Calculated properties

amorphous InGaZnO4 (a-InGaZnO4), In atom (neighbours O at 2.09, 2.14, 2.22, 2.22, 2.37 and 2.42 Å; nearest metal Ga at 3.03 Å; 4.07 Å from the defect) at an O vacancy with one H 2.9 Å away (charge 0; as H on metal; the missing O was bonded to 3 In and 1 Ga; the metals nearest to the vacant site are In at 1.8 Å, In at 2.2 Å, Ga at 2.2 Å, In at 3.4 Å and In at 3.6 Å) | LAK on r²SCAN geometries (remark: a learned potential made the glass; it may ionize in a larger cell; this form is never the stable one in HSE06) | net s spin on the atom (in its PAW sphere): 0.002 electrons | net p spin on the atom (in its PAW sphere): 0.001 electrons | net d spin on the atom (in its PAW sphere): 0.000 electrons